r2SCAN run on La₅AuGe₂ (space group I4/mcm) finished: saturation magnetic polarisation Js = 0.034 T, spin polarization at the Fermi level = 21 %